First-principles data

We ran ωB97X-D3(BJ) on gaseous benzotriazole⁻ (doublet, anion of: benzotriazole) (remark: more diffuse functions might bind the anion more; the ion is at best metastable) and found that its lowest Hirshfeld spin population on one N atom that bears no H is 0.07 and its highest Hirshfeld spin population on one N atom that bears no H is 0.33.